DFT results

nitrided SiO2/4H-SiC(11-20), C dangling bond (backed by three Si) (charge -1; 0.7 Å into the 4H-SiC from the interface; nearest its centre are C at 0.0 Å, Si at 1.8 Å and Si at 1.8 Å) in a stack
functional: PBEsol on HSE06 geometries
remark: atoms' shifts narrowly missed their lab check; one small model of the interface
defect-induced chemical shift of the carbon 1s binding energy (initial state, one atom, higher-valued of 2 environments at 3.0 Å from the defect centre): -0.56 eV
initial-state C 1s binding energy shift due to the defect, for a single atom 3.1 Å from the defect centre: -0.56 eV
initial-state N 1s binding energy shift due to the defect, for a single atom 3.1 Å from the defect centre: -0.59 eV
initial-state Si 2p binding energy shift due to the defect, for a single atom 3.2 Å from the defect centre: -0.56 eV
mean initial-state O 1s core-electron binding energy shift (ΔCEBE) induced by the defect on 2 atoms lying 3.3 Å from its centre: -0.65 eV
initial-state O 1s binding energy shift due to the defect, for a single atom 3.5 Å from the defect centre: -0.56 eV